Relaxed structures from a DFT study of Si on C's site at the C core of the basal 90° Shockley partial in SiC (P63mc)

They can include metastable forms and reference structures, such as a clean host or a free molecule. Learned potentials proposed many of the starting structures, and made any amorphous part.

The defect in the dipole's cell (C447Si449, charge +2), relaxed in r2SCAN:
896
Lattice="19.5304 -20.1947 -1.4829 17.7455 20.1947 1.5496 0 0 12.3107" pbc="T T T"
Si 5.316 -2.266 -0.08
C 19.095 -17.969 -0.032
Si 20.892 -17.34 -0.031
C 15.687 -15.424 -0.014
C 20.979 -15.448 -0.009
Si 17.461 -14.799 -0.008
Si 22.769 -14.818 -0.002
C 17.499 -12.907 0.013
C 22.812 -12.915 0.022
Si 15.737 -12.275 0.014
Si 21.039 -12.282 0.021
Si 26.386 -12.306 0.045
C 10.43 -10.419 0.026
C 15.737 -10.398 0.033
C 21.051 -10.388 0.039
Si 13.965 -9.782 0.034
Si 19.272 -9.758 0.04
Si 24.618 -9.744 0.048
C 8.649 -7.96 0.01
Si 10.425 -7.373 0.044
C 31.81 -5.316 0.027
Si 6.92 -4.902 -0.003
Si 28.178 -4.583 0.035
C 6.978 -3.041 -0.027
C 33.729 -2.811 -0.006
C 28.169 -2.607 0.001
Si 31.961 -2.155 -0.021
C 26.398 -10.391 0.051
C 13.944 -7.905 0.053
C 19.252 -7.862 0.059
C 24.616 -7.828 0.063
C 29.972 -7.824 0.051
Si 15.7 -7.262 0.06
Si 21.023 -7.23 0.065
Si 26.399 -7.179 0.065
C 10.419 -5.526 0.071
C 15.65 -5.378 0.084
C 20.971 -5.337 0.086
C 26.384 -5.256 0.079
Si 12.145 -4.831 0.083
Si 17.398 -4.729 0.088
Si 22.74 -4.694 0.093
C 12.089 -2.94 0.125
C 17.286 -2.836 0.112
C 22.627 -2.798 0.122
Si 10.323 -2.435 0.149
Si 15.494 -2.222 0.122
Si 20.799 -2.189 0.116
Si 26.233 -2.086 0.13
C 15.273 -0.335 0.149
C 20.589 -0.304 0.134
Si 18.779 0.324 0.124
Si 13.455 0.28 0.199
Si 24.051 0.375 0.19
C 25.862 -0.222 0.3
C 9.864 -0.59 0.408
C 8.285 -0.563 1.113
C 29.602 -0.198 1.304
C 2.897 -0.316 1.429
Si 4.701 0.306 1.403
Si 31.408 0.393 1.43
C 4.916 2.196 1.444
Si 18.239 -17.329 1.509
C 23.648 -15.46 1.535
C 18.324 -15.44 1.528
Si 14.833 -14.775 1.529
Si 20.105 -14.807 1.533
C 14.857 -12.895 1.55
Si 7.769 -7.368 1.548
C 7.782 -5.514 1.538
C 4.421 -2.88 1.463
C 30.993 -2.759 1.531
Si 7.881 -2.405 1.461
Si 2.697 -2.216 1.462
Si 34.662 -2.187 1.528
Si 29.203 -2.063 1.501
C 34.866 -0.291 1.492
Si 36.673 0.335 1.504
C 31.583 2.276 1.5
Si 6.746 2.818 1.47
Si 33.359 2.886 1.513
Si 28.168 3.024 1.527
C 6.806 4.707 1.505
C 28.18 4.867 1.542
Si 29.949 5.453 1.54
C 12.206 9.779 1.549
Si 10.43 10.439 1.542
C 15.798 12.31 1.531
C 21.093 12.276 1.537
Si 17.582 12.93 1.529
Si 22.863 12.871 1.54
Si 12.241 12.973 1.528
C 22.895 14.745 1.519
C 17.64 14.825 1.508
Si 19.429 15.45 1.505
Si 14.096 15.484 1.504
C 19.548 17.35 1.475
Si 17.802 17.995 1.473
C 20.149 -12.91 1.555
C 25.483 -12.93 1.578
Si 13.093 -12.273 1.552
Si 18.382 -12.28 1.556
Si 23.707 -12.285 1.567
C 13.09 -10.409 1.569
C 18.389 -10.393 1.575
C 23.723 -10.383 1.583
Si 11.316 -9.813 1.569
Si 16.615 -9.765 1.576
Si 21.94 -9.75 1.583
Si 27.291 -9.743 1.593
C 11.306 -7.953 1.582
C 16.591 -7.876 1.595
C 21.928 -7.848 1.601
C 27.296 -7.816 1.6
Si 13.058 -7.303 1.593
Si 18.354 -7.243 1.601
Si 23.707 -7.209 1.605
Si 29.079 -7.173 1.588
C 13.024 -5.428 1.619
C 18.299 -5.355 1.623
C 23.667 -5.309 1.625
C 29.092 -5.237 1.576
Si 9.543 -4.931 1.605
Si 14.758 -4.756 1.626
Si 20.058 -4.714 1.629
Si 30.922 -4.663 1.563
Si 25.446 -4.649 1.629
C 10.502 2.082 1.637
C 15.943 2.202 1.644
C 21.254 2.229 1.643
C 26.434 2.388 1.637
Si 12.305 2.771 1.639
Si 17.706 2.838 1.635
Si 22.988 2.88 1.643
C 12.235 4.672 1.599
C 17.617 4.726 1.608
C 22.923 4.76 1.609
Si 8.622 5.298 1.56
Si 14.022 5.332 1.599
Si 19.381 5.365 1.605
Si 24.664 5.431 1.596
C 8.634 7.226 1.552
C 13.991 7.239 1.576
C 19.34 7.257 1.583
C 24.644 7.299 1.578
C 29.955 7.318 1.56
Si 12.204 7.866 1.567
Si 17.559 7.879 1.577
Si 22.868 7.892 1.58
Si 28.181 7.92 1.564
C 17.549 9.771 1.557
C 22.855 9.763 1.564
Si 15.775 10.407 1.55
Si 21.085 10.391 1.557
Si 26.398 10.372 1.568
C 9.554 -3.092 1.665
C 14.656 -2.861 1.655
C 19.942 -2.82 1.652
C 25.357 -2.746 1.666
Si 12.873 -2.266 1.674
Si 18.134 -2.203 1.652
Si 23.493 -2.161 1.665
C 12.571 -0.381 1.746
C 17.933 -0.316 1.665
C 23.234 -0.28 1.715
Si 16.12 0.309 1.678
Si 21.426 0.34 1.677
Si 10.696 0.184 1.862
Si 26.616 0.548 1.874
Si 7.469 0.218 2.769
Si 28.84 0.554 2.812
C 5.603 -0.358 2.886
C 19.093 -17.968 3.047
Si 20.888 -17.338 3.047
C 7.004 -2.983 3.008
Si 5.323 -2.258 2.986
C 32.221 -0.264 2.982
Si 2.048 0.326 2.972
Si 34.028 0.352 3.026
C 7.672 2.116 2.971
C 2.226 2.217 2.989
C 29.008 2.393 3.044
Si 4.036 2.841 2.987
Si 30.769 2.949 3.046
Si 5.918 5.356 3.04
C 14.972 14.842 3.047
C 20.282 14.805 3.05
Si 16.774 15.464 3.043
C 16.888 17.364 3.018
C 15.687 -15.424 3.064
C 20.976 -15.447 3.069
Si 17.461 -14.798 3.07
Si 22.766 -14.815 3.075
C 17.499 -12.907 3.091
C 22.81 -12.913 3.1
Si 15.737 -12.275 3.092
Si 21.037 -12.281 3.098
Si 26.387 -12.301 3.121
C 10.43 -10.42 3.104
C 15.737 -10.397 3.111
C 21.051 -10.387 3.117
C 26.399 -10.388 3.128
Si 13.965 -9.781 3.111
Si 19.272 -9.758 3.118
Si 24.618 -9.743 3.126
C 8.651 -7.96 3.09
C 13.945 -7.903 3.129
C 19.252 -7.862 3.137
C 24.616 -7.827 3.141
C 29.972 -7.824 3.128
Si 10.423 -7.363 3.118
Si 15.7 -7.261 3.137
Si 21.023 -7.229 3.142
Si 26.399 -7.178 3.142
C 10.415 -5.511 3.142
C 31.81 -5.316 3.105
Si 6.932 -4.862 3.055
Si 28.178 -4.583 3.113
C 33.728 -2.811 3.072
C 28.168 -2.607 3.078
Si 31.961 -2.155 3.057
C 34.199 2.24 3.05
Si 9.541 2.699 3.133
C 9.524 4.629 3.113
C 14.936 4.71 3.144
C 20.278 4.737 3.149
C 25.548 4.831 3.135
C 30.812 4.816 3.073
Si 11.32 5.3 3.128
Si 16.711 5.354 3.142
Si 22.031 5.382 3.144
Si 27.302 5.468 3.092
C 11.309 7.222 3.107
C 16.671 7.252 3.119
C 21.996 7.266 3.122
C 27.296 7.324 3.101
Si 9.53 7.87 3.092
Si 14.885 7.873 3.112
Si 20.219 7.882 3.119
Si 25.52 7.91 3.114
C 9.536 9.791 3.081
C 14.881 9.773 3.092
C 20.206 9.765 3.1
C 25.511 9.769 3.109
Si 13.105 10.417 3.085
Si 18.436 10.402 3.093
Si 23.736 10.38 3.101
C 13.125 12.329 3.069
C 18.454 12.298 3.072
C 23.738 12.253 3.084
Si 14.918 12.944 3.066
Si 20.23 12.914 3.072
Si 22.06 15.413 3.05
C 15.649 -5.376 3.16
C 20.972 -5.337 3.163
C 26.384 -5.256 3.157
Si 12.143 -4.824 3.16
Si 17.397 -4.729 3.165
Si 22.74 -4.694 3.17
C 12.086 -2.936 3.203
C 17.284 -2.835 3.188
C 22.628 -2.798 3.2
Si 10.323 -2.413 3.231
Si 15.489 -2.221 3.196
Si 20.8 -2.188 3.193
Si 26.233 -2.086 3.207
C 15.26 -0.334 3.219
C 20.59 -0.304 3.211
Si 18.782 0.324 3.201
C 13.246 2.17 3.188
C 18.611 2.215 3.178
C 23.871 2.261 3.188
Si 15.024 2.819 3.176
Si 20.361 2.853 3.176
Si 25.571 2.974 3.173
Si 13.43 0.278 3.261
Si 24.05 0.375 3.267
C 25.861 -0.222 3.377
C 9.892 -0.576 3.517
C 8.312 -0.56 4.168
C 29.598 -0.198 4.381
C 4.431 -2.876 4.536
Si 7.889 -2.395 4.527
Si 2.704 -2.215 4.536
C 2.919 -0.316 4.496
Si 4.742 0.3 4.451
Si 31.407 0.394 4.508
C 4.927 2.191 4.511
Si 6.764 2.786 4.515
C 17.988 19.892 4.529
Si 18.239 -17.329 4.587
C 23.649 -15.461 4.608
C 18.324 -15.44 4.606
Si 14.833 -14.774 4.607
Si 20.105 -14.807 4.611
C 14.857 -12.894 4.628
C 20.149 -12.91 4.633
C 25.483 -12.928 4.65
Si 13.092 -12.272 4.629
Si 18.382 -12.28 4.634
Si 23.707 -12.284 4.644
C 13.089 -10.408 4.645
Si 11.315 -9.81 4.644
Si 7.768 -7.356 4.62
C 7.781 -5.497 4.605
Si 30.921 -4.663 4.641
C 30.992 -2.758 4.609
Si 34.661 -2.187 4.606
Si 29.202 -2.064 4.579
C 34.864 -0.291 4.571
Si 36.669 0.336 4.583
C 31.582 2.276 4.578
Si 33.359 2.886 4.591
Si 28.168 3.024 4.604
C 6.812 4.69 4.57
C 28.18 4.867 4.619
Si 8.623 5.296 4.634
Si 29.949 5.452 4.617
C 8.633 7.225 4.63
C 29.955 7.318 4.637
Si 12.205 7.866 4.644
Si 28.181 7.919 4.642
C 12.206 9.779 4.627
C 17.549 9.771 4.635
C 22.856 9.763 4.643
Si 10.43 10.44 4.619
Si 15.775 10.407 4.628
Si 21.087 10.394 4.635
Si 26.399 10.373 4.647
C 15.797 12.31 4.608
C 21.098 12.281 4.614
Si 17.581 12.93 4.607
Si 22.869 12.881 4.617
Si 12.241 12.974 4.605
C 17.639 14.824 4.587
C 22.905 14.76 4.595
Si 19.428 15.449 4.584
Si 14.096 15.484 4.582
C 19.544 17.349 4.556
Si 17.8 17.995 4.554
C 18.389 -10.393 4.653
C 23.723 -10.382 4.66
Si 16.615 -9.765 4.653
Si 21.94 -9.75 4.66
Si 27.291 -9.743 4.67
C 11.305 -7.948 4.656
C 16.591 -7.876 4.672
C 21.928 -7.847 4.678
C 27.296 -7.816 4.678
Si 13.058 -7.302 4.669
Si 18.355 -7.243 4.678
Si 23.707 -7.209 4.683
Si 29.079 -7.173 4.666
C 13.024 -5.427 4.694
C 18.3 -5.355 4.699
C 23.667 -5.309 4.703
C 29.091 -5.237 4.654
Si 9.544 -4.922 4.681
Si 14.758 -4.755 4.703
Si 20.058 -4.714 4.706
Si 25.446 -4.649 4.707
C 9.558 -3.088 4.743
C 14.658 -2.861 4.732
C 19.942 -2.82 4.728
C 25.357 -2.746 4.744
Si 18.135 -2.202 4.726
Si 23.493 -2.161 4.743
C 17.934 -0.317 4.738
Si 16.122 0.309 4.746
C 10.511 2.087 4.715
C 15.944 2.202 4.719
C 21.254 2.229 4.721
C 26.435 2.388 4.714
Si 12.31 2.773 4.715
Si 17.706 2.839 4.712
Si 22.988 2.88 4.72
C 12.238 4.674 4.676
C 17.617 4.726 4.685
C 22.923 4.76 4.687
Si 14.023 5.334 4.676
Si 19.381 5.366 4.683
Si 24.664 5.431 4.673
C 13.992 7.24 4.654
C 19.34 7.257 4.661
C 24.644 7.298 4.656
Si 17.559 7.88 4.655
Si 22.868 7.893 4.658
Si 12.876 -2.264 4.75
C 12.585 -0.379 4.827
C 23.234 -0.28 4.794
Si 21.426 0.34 4.755
Si 10.717 0.191 4.949
Si 26.614 0.548 4.949
Si 7.484 0.223 5.788
Si 28.841 0.555 5.891
C 5.615 -0.356 5.958
Si 2.058 0.326 6.039
C 7.678 2.119 6.039
C 19.096 -17.968 6.123
Si 20.892 -17.34 6.123
C 15.687 -15.424 6.142
C 20.979 -15.447 6.146
Si 17.461 -14.798 6.148
Si 6.935 -4.857 6.128
C 7.013 -2.977 6.083
Si 5.33 -2.256 6.06
Si 31.96 -2.155 6.135
C 32.219 -0.264 6.06
Si 34.027 0.353 6.105
C 2.23 2.217 6.062
C 34.198 2.24 6.129
C 29.008 2.393 6.122
Si 4.04 2.84 6.053
Si 30.768 2.949 6.124
Si 5.918 5.359 6.103
C 13.125 12.33 6.147
C 18.456 12.299 6.149
Si 14.918 12.944 6.144
Si 20.232 12.916 6.149
C 14.971 14.842 6.125
C 20.286 14.807 6.127
Si 22.066 15.418 6.125
Si 16.773 15.464 6.121
C 16.886 17.364 6.097
Si 22.769 -14.818 6.152
C 17.499 -12.907 6.169
C 22.812 -12.915 6.177
Si 15.737 -12.275 6.17
Si 21.039 -12.281 6.176
Si 26.386 -12.304 6.198
C 10.43 -10.42 6.179
C 15.738 -10.398 6.188
C 21.051 -10.388 6.195
C 26.398 -10.39 6.206
Si 13.966 -9.782 6.188
Si 19.272 -9.758 6.196
Si 24.618 -9.743 6.204
C 8.651 -7.957 6.162
C 13.946 -7.904 6.204
C 19.252 -7.862 6.214
C 24.615 -7.828 6.219
C 29.972 -7.824 6.206
Si 10.424 -7.363 6.193
Si 15.701 -7.262 6.213
Si 21.023 -7.229 6.22
Si 26.398 -7.179 6.22
C 10.416 -5.511 6.216
C 15.652 -5.378 6.235
C 20.971 -5.337 6.241
C 26.384 -5.256 6.235
C 31.809 -5.316 6.183
Si 12.145 -4.826 6.236
Si 17.399 -4.729 6.242
Si 22.74 -4.694 6.248
Si 28.178 -4.584 6.191
C 33.728 -2.81 6.151
C 28.168 -2.608 6.156
Si 9.549 2.701 6.206
C 9.527 4.631 6.191
C 14.939 4.712 6.221
C 20.278 4.737 6.227
C 25.548 4.83 6.213
C 30.811 4.816 6.151
Si 11.323 5.302 6.205
Si 16.713 5.355 6.219
Si 22.031 5.382 6.222
Si 27.302 5.467 6.169
C 11.31 7.223 6.185
C 16.672 7.252 6.197
C 21.996 7.266 6.2
C 27.295 7.324 6.178
Si 9.531 7.872 6.168
Si 14.886 7.874 6.19
Si 20.219 7.883 6.196
Si 25.52 7.91 6.191
C 9.536 9.792 6.159
C 14.881 9.773 6.17
C 20.207 9.766 6.177
C 25.511 9.769 6.186
Si 13.105 10.417 6.163
Si 18.437 10.403 6.17
Si 23.737 10.383 6.178
C 23.74 12.257 6.161
C 12.091 -2.937 6.28
C 17.289 -2.836 6.263
C 22.628 -2.799 6.277
Si 10.329 -2.412 6.306
Si 15.497 -2.222 6.269
Si 20.799 -2.189 6.271
Si 26.233 -2.087 6.285
C 15.28 -0.335 6.29
C 20.589 -0.304 6.289
Si 13.465 0.279 6.324
Si 18.779 0.323 6.277
Si 24.05 0.376 6.345
C 13.254 2.171 6.264
C 18.61 2.215 6.256
C 23.871 2.261 6.266
Si 15.028 2.821 6.252
Si 20.36 2.852 6.254
Si 25.571 2.973 6.251
C 25.864 -0.222 6.455
C 9.894 -0.569 6.599
C 8.33 -0.558 7.201
C 29.596 -0.198 7.46
Si 4.733 0.305 7.51
C 4.434 -2.874 7.612
Si 7.897 -2.394 7.608
Si 2.706 -2.215 7.611
C 2.918 -0.316 7.569
C 34.867 -0.291 7.647
Si 31.407 0.395 7.586
C 4.928 2.197 7.583
Si 6.756 2.828 7.565
C 6.809 4.715 7.635
C 19.548 17.35 7.631
Si 17.802 17.995 7.63
C 17.994 19.892 7.603
Si 18.24 -17.329 7.664
C 23.652 -15.464 7.687
C 18.325 -15.44 7.684
Si 14.833 -14.774 7.684
Si 20.106 -14.808 7.688
C 14.857 -12.895 7.705
C 20.15 -12.91 7.711
C 25.485 -12.933 7.73
Si 13.093 -12.273 7.707
Si 18.382 -12.28 7.711
Si 23.708 -12.286 7.722
C 13.09 -10.409 7.723
C 18.389 -10.393 7.73
C 23.724 -10.384 7.738
Si 11.316 -9.813 7.72
Si 16.615 -9.765 7.731
Si 21.941 -9.751 7.738
Si 27.291 -9.744 7.748
C 11.307 -7.953 7.729
Si 7.769 -7.362 7.694
Si 13.06 -7.306 7.744
Si 29.079 -7.173 7.744
C 7.785 -5.506 7.676
C 29.091 -5.237 7.731
Si 30.921 -4.663 7.719
C 30.992 -2.758 7.686
Si 34.662 -2.187 7.683
Si 29.201 -2.065 7.657
Si 36.673 0.336 7.659
C 31.582 2.277 7.656
Si 33.359 2.886 7.669
Si 28.168 3.024 7.682
C 28.18 4.867 7.697
Si 8.625 5.303 7.708
Si 29.949 5.453 7.695
C 8.635 7.228 7.707
C 13.993 7.242 7.731
C 19.34 7.257 7.738
C 24.644 7.298 7.734
C 29.955 7.318 7.715
Si 12.205 7.868 7.722
Si 17.559 7.88 7.733
Si 22.868 7.893 7.735
Si 28.181 7.92 7.718
C 12.206 9.78 7.704
C 17.55 9.771 7.712
C 22.856 9.764 7.719
Si 10.43 10.44 7.697
Si 15.776 10.408 7.706
Si 21.088 10.395 7.713
Si 26.399 10.375 7.722
C 15.798 12.31 7.686
C 21.099 12.283 7.692
Si 17.582 12.931 7.684
Si 22.871 12.883 7.694
Si 12.241 12.974 7.683
C 17.64 14.825 7.664
C 22.908 14.763 7.672
Si 19.43 15.45 7.66
Si 14.095 15.484 7.66
C 16.591 -7.876 7.75
C 21.928 -7.848 7.756
C 27.296 -7.817 7.756
Si 18.354 -7.243 7.756
Si 23.707 -7.209 7.761
C 13.029 -5.434 7.767
C 18.3 -5.355 7.777
C 23.667 -5.309 7.781
Si 9.547 -4.927 7.756
Si 14.763 -4.759 7.778
Si 20.058 -4.714 7.784
Si 25.446 -4.649 7.784
C 9.565 -3.089 7.82
C 14.671 -2.865 7.806
C 19.942 -2.821 7.807
C 25.357 -2.746 7.821
Si 12.894 -2.272 7.821
Si 18.135 -2.203 7.805
Si 23.493 -2.161 7.821
C 17.933 -0.317 7.818
Si 16.122 0.309 7.825
Si 21.425 0.34 7.832
C 10.525 2.086 7.789
C 15.943 2.201 7.798
C 21.254 2.229 7.798
C 26.435 2.387 7.793
Si 12.318 2.78 7.79
Si 17.706 2.838 7.79
Si 22.988 2.88 7.798
C 12.241 4.677 7.753
C 17.617 4.726 7.763
C 22.923 4.76 7.765
Si 14.026 5.336 7.754
Si 19.381 5.366 7.761
Si 24.664 5.431 7.751
C 12.637 -0.382 7.877
C 23.235 -0.28 7.871
Si 10.812 0.193 7.988
Si 26.613 0.548 8.028
Si 7.389 0.355 8.698
C 5.602 -0.352 9.03
Si 28.843 0.555 8.972
C 7.003 -3.009 9.146
Si 5.333 -2.261 9.137
C 32.22 -0.264 9.137
Si 2.06 0.325 9.118
C 2.233 2.216 9.139
C 7.665 2.191 9.09
Si 4.044 2.837 9.133
C 19.096 -17.969 9.2
Si 20.893 -17.341 9.2
C 15.687 -15.424 9.22
C 20.98 -15.448 9.223
Si 17.461 -14.799 9.226
Si 22.77 -14.819 9.23
C 17.499 -12.907 9.246
Si 15.737 -12.275 9.248
C 8.65 -7.958 9.241
Si 6.929 -4.885 9.194
C 33.728 -2.81 9.228
C 28.168 -2.608 9.234
Si 31.961 -2.155 9.212
Si 34.028 0.353 9.181
C 34.199 2.24 9.206
C 29.008 2.394 9.2
Si 30.769 2.949 9.203
C 30.811 4.817 9.229
Si 5.922 5.353 9.186
Si 27.302 5.468 9.247
Si 9.531 7.872 9.247
C 9.536 9.792 9.237
C 14.882 9.773 9.248
Si 13.105 10.417 9.241
Si 18.437 10.403 9.248
C 13.125 12.33 9.225
C 18.456 12.299 9.227
C 23.74 12.256 9.238
Si 14.918 12.944 9.221
Si 20.232 12.916 9.226
C 14.972 14.842 9.202
C 20.286 14.807 9.204
Si 22.066 15.418 9.201
Si 16.774 15.464 9.198
C 16.888 17.364 9.174
C 22.812 -12.916 9.255
Si 21.039 -12.282 9.254
Si 26.387 -12.306 9.277
C 10.43 -10.419 9.257
C 15.737 -10.397 9.266
C 21.052 -10.388 9.272
C 26.398 -10.391 9.284
Si 13.965 -9.782 9.266
Si 19.272 -9.758 9.273
Si 24.618 -9.744 9.281
C 13.944 -7.904 9.284
C 19.252 -7.862 9.292
C 24.616 -7.828 9.296
C 29.972 -7.824 9.284
Si 10.426 -7.372 9.267
Si 15.7 -7.262 9.292
Si 21.023 -7.23 9.298
Si 26.398 -7.179 9.298
C 10.424 -5.525 9.286
C 15.65 -5.378 9.315
C 20.971 -5.338 9.319
C 26.384 -5.257 9.312
C 31.81 -5.316 9.261
Si 12.158 -4.839 9.311
Si 17.399 -4.73 9.321
Si 22.74 -4.694 9.326
Si 28.178 -4.584 9.269
C 17.288 -2.837 9.343
Si 20.799 -2.189 9.349
C 13.25 2.17 9.345
C 18.61 2.214 9.334
C 23.871 2.261 9.343
Si 9.553 2.713 9.271
Si 15.028 2.82 9.332
Si 20.36 2.852 9.332
Si 25.571 2.973 9.33
C 9.529 4.636 9.265
C 14.938 4.711 9.3
C 20.278 4.737 9.304
C 25.548 4.83 9.291
Si 11.324 5.305 9.282
Si 16.713 5.355 9.297
Si 22.031 5.382 9.299
C 11.311 7.224 9.262
C 16.672 7.252 9.274
C 21.996 7.266 9.277
C 27.296 7.325 9.256
Si 14.886 7.875 9.268
Si 20.219 7.883 9.274
Si 25.52 7.911 9.268
C 20.206 9.766 9.254
C 25.511 9.77 9.262
Si 23.737 10.382 9.255
C 12.121 -2.961 9.352
C 22.627 -2.798 9.355
Si 10.369 -2.446 9.373
Si 15.496 -2.225 9.351
Si 26.233 -2.087 9.363
C 15.275 -0.337 9.376
C 20.589 -0.304 9.367
Si 13.46 0.278 9.409
Si 18.779 0.323 9.357
Si 24.051 0.376 9.423
C 25.865 -0.222 9.534
C 10.149 -0.588 9.565
Si 8.479 -0.508 10.382
C 29.599 -0.198 10.538
C 2.92 -0.317 10.648
Si 4.736 0.305 10.609
Si 18.24 -17.33 10.741
C 4.436 -2.873 10.691
Si 7.859 -2.601 10.743
Si 2.706 -2.215 10.69
Si 29.202 -2.064 10.735
C 34.867 -0.291 10.724
Si 36.674 0.336 10.736
Si 31.408 0.394 10.664
C 4.929 2.191 10.666
C 31.582 2.276 10.734
Si 6.756 2.801 10.672
Si 33.359 2.886 10.747
C 6.813 4.696 10.724
C 17.641 14.825 10.741
C 22.902 14.755 10.749
Si 14.096 15.484 10.737
Si 19.431 15.45 10.737
C 19.55 17.35 10.708
Si 17.804 17.995 10.707
C 17.996 19.892 10.679
C 23.652 -15.464 10.765
C 18.325 -15.44 10.761
Si 14.833 -14.774 10.762
Si 20.107 -14.808 10.766
C 14.857 -12.895 10.783
C 20.15 -12.911 10.788
C 25.485 -12.934 10.809
Si 13.093 -12.273 10.785
Si 18.382 -12.28 10.789
Si 23.708 -12.287 10.8
C 13.09 -10.408 10.801
C 18.389 -10.393 10.808
C 23.724 -10.384 10.816
Si 11.315 -9.812 10.8
Si 16.615 -9.765 10.809
Si 21.941 -9.751 10.816
Si 27.291 -9.744 10.826
C 11.305 -7.952 10.811
C 16.59 -7.876 10.828
C 21.929 -7.848 10.834
C 27.296 -7.817 10.833
Si 7.767 -7.365 10.775
Si 13.059 -7.307 10.826
Si 18.354 -7.243 10.834
Si 23.707 -7.209 10.839
Si 29.079 -7.173 10.822
C 7.781 -5.503 10.763
C 29.091 -5.237 10.809
Si 9.565 -4.963 10.834
Si 30.922 -4.663 10.797
C 30.993 -2.758 10.764
Si 34.662 -2.187 10.76
Si 28.168 3.024 10.761
C 12.238 4.677 10.832
C 17.617 4.726 10.841
C 22.923 4.76 10.842
C 28.18 4.867 10.775
Si 8.625 5.297 10.789
Si 14.025 5.335 10.832
Si 19.381 5.365 10.838
Si 24.664 5.431 10.829
Si 29.949 5.453 10.773
C 8.635 7.225 10.784
C 13.992 7.241 10.809
C 19.34 7.257 10.815
C 24.644 7.299 10.811
C 29.955 7.319 10.793
Si 12.205 7.867 10.8
Si 17.559 7.88 10.81
Si 22.868 7.892 10.812
Si 28.181 7.92 10.796
C 12.206 9.78 10.782
C 17.55 9.771 10.79
C 22.856 9.763 10.797
Si 10.43 10.44 10.775
Si 15.776 10.407 10.784
Si 21.086 10.393 10.79
Si 26.398 10.374 10.8
C 15.798 12.31 10.764
C 21.096 12.28 10.77
Si 17.582 12.931 10.762
Si 22.867 12.876 10.772
Si 12.241 12.974 10.761
C 13.027 -5.434 10.853
C 18.299 -5.355 10.856
C 23.667 -5.309 10.858
Si 14.761 -4.759 10.86
Si 20.058 -4.714 10.862
Si 25.446 -4.649 10.862
C 9.595 -3.138 10.889
C 14.667 -2.865 10.89
C 19.942 -2.821 10.885
C 25.357 -2.746 10.899
Si 12.889 -2.278 10.907
Si 18.134 -2.203 10.885
Si 23.493 -2.161 10.899
C 17.932 -0.317 10.898
C 23.234 -0.28 10.949
Si 16.12 0.309 10.909
Si 21.425 0.34 10.91
C 10.507 2.09 10.872
C 15.943 2.201 10.877
C 21.254 2.229 10.876
C 26.435 2.388 10.871
Si 12.315 2.782 10.871
Si 17.706 2.838 10.869
Si 22.988 2.88 10.876
C 12.631 -0.385 10.993
Si 10.806 0.212 11.088
Si 26.616 0.548 11.109
Si 28.841 0.555 12.049
C 5.543 -0.353 12.155
C 32.222 -0.264 12.215
Si 2.057 0.324 12.198
Si 7.309 0.325 12.17
C 2.232 2.215 12.218
C 7.639 2.174 12.242
Si 4.042 2.837 12.217
Si 34.029 0.352 12.258
C 34.2 2.24 12.283
C 29.008 2.394 12.278
Si 30.769 2.949 12.28
C 9.523 4.63 12.346
C 30.812 4.816 12.306
Si 5.922 5.351 12.268
Si 27.302 5.468 12.325
C 11.309 7.222 12.34
C 27.296 7.325 12.334
Si 9.53 7.87 12.325
Si 14.885 7.874 12.346
Si 25.52 7.91 12.346
C 9.536 9.791 12.314
C 14.881 9.773 12.325
C 20.206 9.765 12.332
C 25.511 9.769 12.34
Si 13.105 10.417 12.319
Si 18.437 10.402 12.326
Si 23.737 10.379 12.333
C 13.125 12.33 12.302
C 18.455 12.299 12.304
C 23.738 12.253 12.316
Si 14.918 12.944 12.299
Si 20.231 12.915 12.304
C 14.972 14.842 12.279
C 20.286 14.807 12.282
Si 22.067 15.414 12.281
Si 16.774 15.464 12.276
C 16.888 17.364 12.25
C 13.248 2.17 12.424
C 18.61 2.215 12.412
C 23.871 2.261 12.421
Si 9.536 2.703 12.374
Si 15.026 2.82 12.411
Si 20.36 2.852 12.41
Si 25.571 2.974 12.407
C 14.937 4.71 12.377
C 20.278 4.737 12.382
C 25.548 4.831 12.368
Si 11.32 5.301 12.362
Si 16.712 5.354 12.375
Si 22.031 5.382 12.377
C 16.671 7.252 12.352
C 21.996 7.266 12.355
Si 20.219 7.882 12.351
C 17.994 19.892 13.757
